Calculated properties

Task: estimate the r2SCAN result for trigonal Mg2Ru(CN)6 in P-31m.
Answer: ε_∞ 3.27

Task: estimate the r2SCAN result for orthorhombic SbAsO4 in Pnma.
Answer: ε_∞ 3.65, wavenumber of the lowest optical phonon at the Γ point 37 1/cm and highest Γ-point phonon frequency including LO–TO splitting 917 1/cm

Task: estimate the r2SCAN result for monoclinic Li2ZrF6 in C2/c.
Answer: ε_∞ 2.42, lowest optical phonon frequency 102 1/cm, highest Γ-point phonon frequency including LO–TO splitting 684 1/cm, maximum principal refractive index n_max 1.58 and largest principal value of Z*(Zr) 5.08 e

Task: estimate the r2SCAN result for NaLi5As2 in P4/mmm.
Answer: ε_∞ 7.13, wavenumber of the lowest optical phonon at the Γ point 69 1/cm, highest Γ-point phonon frequency including LO–TO splitting 430 1/cm and average polar-mode frequency ⟨ω⟩ 89 1/cm

Task: estimate the r2SCAN result for monoclinic KGe5As5P2 in C2/m.
Answer: ε_∞ 10.70

Task: estimate the r2SCAN result for Tl4PbTe3 in I4/mcm.
Answer: ε_∞ 19.13

Task: estimate the HSE06 result for hexagonal Ba2B3S6F in P-6c2.
Answer: ε_∞ 3.28, wavenumber of the lowest optical phonon at the Γ point -56 1/cm and highest Γ-point phonon frequency including LO–TO splitting 970 1/cm

Q: What does PBEsol give for LiHg2InTe4 in I-42m?
A: The ε_∞ is 10.96, the wavenumber of the lowest optical phonon at the Γ point is 25 1/cm, the highest Γ-point phonon frequency including LO–TO splitting is 325 1/cm, the average Born effective charge of In is 2.73 e and the maximum principal refractive index n_max is 3.32.

Task: estimate the r2SCAN result for Nb9O21(PO4) in I-4.
Answer: ε_∞ 4.99, lowest optical phonon frequency -150 1/cm, highest Γ-point phonon frequency including LO–TO splitting 1111 1/cm, maximum principal refractive index n_max 2.25 and largest principal value of Z*(Nb) 11.02 e

Q: What does r2SCAN give for rhombohedral Be2SiO4 in R-3?
A: The ε_∞ is 2.74, the lowest optical phonon frequency is 162 1/cm, the highest Γ-point phonon frequency including LO–TO splitting is 1122 1/cm and the 1/ε_∞ − 1/ε_0 is 0.196.

Task: estimate the r2SCAN result for monoclinic Ca2SbO3(OH)3 in Cm.
Answer: ε_∞ 2.95, wavenumber of the lowest optical phonon at the Γ point 79 1/cm, highest Γ-point phonon frequency including LO–TO splitting 3003 1/cm and average polar-mode frequency ⟨ω⟩ 321 1/cm

Task: estimate the r2SCAN result for rhombohedral RbBO2 in R-3m.
Answer: ε_∞ 1.96, wavenumber of the lowest optical phonon at the Γ point 122 1/cm and highest Γ-point phonon frequency including LO–TO splitting 2067 1/cm